perovskite SrTiO3 with 1 Al for Ti and 1 Ta for Ti in 8 formula units, lowest arrangement found, stress-free, space group Pm, pseudocubic axes a ≤ b ≤ c, single domain at 0 K and fixed strain; r2SCAN+rVV10 with PBEsol's Born charges and ε∞ (remark: this method missed its lab check; functionals disagree over twofold along one direction; the cell is polar, so this may be a frozen ferroelectric's response; omits the quantum motion that keeps real SrTiO3 non-polar); lowest principal static dielectric constant: 94.3; second-largest principal static dielectric constant: 107; largest principal component of the total (electronic + ionic) static dielectric tensor: 331
bare Cu(111), isopropoxodimethylaluminium adsorbed on a full inhibitor layer of acetylacetone (enol) (bound by Hacac → C5H7O2* + ½ H2; 2.7 per nm²), 1.48 nm² cell; r2SCAN+rVV10 (remark: not checked against measurements; the inhibitors move aside, over an unknown barrier); E_ads of the molecule (negative = bound): -1.26 eV
gas-phase dissociation Ru(CO)3(NMe3)⁻ → Ru(CO)2(NMe3)⁻ + CO; ωB97M-V//ωB97X-D3(BJ) (remark: not checked against measurements); ΔE_diss(0 K): 1.70 eV
amorphous InGaZnO4 of low density (5.24 g/cm³), O atom (bonded to 1 In and 2 Ga; 3.53 Å from the defect) at interstitial H (charge +1; as a hydroxyl; nearest metals Ga at 2.5 Å, Zn at 2.5 Å, Zn at 2.9 Å, In at 3.1 Å and In at 3.4 Å); r2SCAN (remark: not checked against measurements; a learned potential made the glass; without the cell's charged background, about 0.2 eV higher per unit of positive charge; with the core hole its sign may differ); initial-state ΔBE(O 1s) vs. the O mean in the defect-free film: 0.56 eV; defect-induced initial-state shift in the O 1s binding energy of the same atom: 0.08 eV
the gas-phase reaction MoOBr3 → MoOBr2 + Br; PBE0-D3(BJ) (remark: not checked against measurements); enthalpy of reaction at 298 K: 268.7 kJ mol⁻¹; entropy change of the reaction at 298 K and 1 bar: 129 J/(mol K)
fluorinated wurtzite ZnO(10-10), with 11.9 F per nm², reaction Zn* + 2 F* + 2 Htfac(g) → Zn vacancy + Zn(tfac)2(g) + 2 HF(g) (tfac = trifluoroacetylacetonate) at a top Zn atom (originally bonded to 4 F and 1 O), 1.34 nm² cell; ωB97M-V//r2SCAN+rVV10 (remark: r2SCAN+rVV10 missed its lab check on which materials etch; the surface is metastable, as it has a lower form); overall reaction energy, normalised to the number of atoms removed: 1.44 eV
the second transition state in the aqueous oxidation of the Si-Si bond of SiHF2-SiH3 (a cluster model of silicon) by HO2⁻, 3 further explicit waters, etchant at 1 mol/L, multistep oxidation; at this point: Si-O forms and Si-O breaks; B3LYP-D4/C-PCM; Si–Si distance to the leaving group: 2.356 Å; imaginary frequency magnitude: 51 cm-1
a-InGaZnO (In:Ga:Zn = 3:1:1), Zn atom (bonded to 5 O; 3.35 Å from the defect) at an O vacancy (charge +2; the missing O was bonded to 2 In and 2 Zn; nearest metals In at 2.0 Å, Zn at 2.3 Å, Zn at 2.3 Å, In at 3.0 Å and Zn at 3.4 Å); HSE06 on r2SCAN geometries (remark: such values missed their lab check; a learned potential made the glass; includes a lasting rearrangement of the glass); C_Q (e²qQ/h) of ⁶⁷Zn: -15.1 MHz
6-atom Ru cluster on the β-Si3N4(10-10) surface terminated by 4.5 NH2 and 4.5 NH per nm², most favorable adsorption geometry found, cluster unreacted with the surface; r2SCAN+rVV10 (remark: this method missed its lab check; may include a change of the surface itself; an atom lies within the surface; rests on an intact structure that is metastable against reacting with the surface); adatom detachment energy (one atom, final state an isolated adatom): 3.52 eV
TS1 for H3PO4-assisted Si–N hydrolysis of Si(NH2)3-N(SiH3)2 (Si3N4 cluster model) in water, 3 further explicit waters, etchant at 1 mol/L, associative path; at this point: Si-O forms; B3LYP-D4/C-PCM; Si–N distance to the leaving group: 1.732 Å; imaginary frequency magnitude: 75 cm-1; silicon–oxygen separation along the forming bond: 2.400 Å; angle between the forming bond and the leaving-group bond: 85 deg
an extra K atom in amorphous In2O3, charge +1, Fermi level at mid-gap, mean over cells' lowest sites; r2SCAN (remark: not checked against measurements; a learned potential made the glass); formation energy in the K-rich limit (bulk K reference): -1.59 eV; solution energy relative to a free potassium atom: -2.43 eV
Pca2₁ HfO2 with 3.12% Ca on cation sites, compensated by vacancies on 1.56% of O sites, (001) film, biaxial strain ε = +2%, one quasi-random cation arrangement in a Hf31CaO63 cell; r2SCAN+rVV10; Born effective charge Z* of Ca (average): 2.53 e; Born effective charge Z* of Hf (average): 5.16 e; Born effective charge Z* of O (average): -2.58 e
HF adsorbed on Al/Rh-terminated RhAl(110); r2SCAN+rVV10//rev-vdW-DF2 (remark: the same calculation in rev-vdW-DF2 missed its lab check); adsorption energy, with more negative values meaning stronger binding: -0.26 eV
gas-phase dissociation BiMe⁺ → Bi + CH3⁺; ωB97M-V//ωB97X-D3(BJ) (remark: not checked against measurements; may be wrong, to judge by measurements); ΔE_diss(0 K): 4.16 eV
hydroxylated cubic bixbyite In2O3(111) with 3.4 bridging OH groups per nm², reaction O-H* + HfCl4 → O-HfCl3* + HCl (first ligand exchange), A = 1.78 nm² per surface cell; r2SCAN+rVV10 (remark: the saddle may be that of another motion); R(H-Cl) in the transition-state geometry, new bond: 1.29 Å; R(Hf-O) in the transition-state geometry, new bond: 1.88 Å; TS bond length of the O–H bond that is cleaved: 2.60 Å; TS bond length of the Hf–Cl bond that is cleaved: 2.96 Å; lower bound on the size of the imaginary frequency along the reaction coordinate at the TS: 154 cm-1
a-InGaZnO (In:Ga:Zn = 1:1:4), O atom (neighbours Zn at 1.93 Å (which has 3 O), Zn at 1.96 Å (4 O), In at 2.08 Å (6 O), Zn at 2.25 Å (5 O); 3.24 Å from the defect) at an O vacancy (charge +1; the missing O was bonded to 4 Zn; nearest metals Zn at 1.9 Å, Zn at 1.9 Å, Zn at 2.7 Å, Zn at 2.7 Å and Zn at 3.4 Å); LAK on r2SCAN geometries (remark: not checked against measurements; a learned potential made the glass; it may ionize in a larger cell; this form is never the stable one in HSE06); isotropic hyperfine interaction constant of the ¹⁷O nucleus: -31.0 MHz; smallest-magnitude principal value of the ¹⁷O hyperfine tensor: -24.0 MHz; intermediate-magnitude principal value of the ¹⁷O hyperfine tensor: -24.4 MHz; oxygen-17 principal hyperfine parameter A of largest magnitude: -44.6 MHz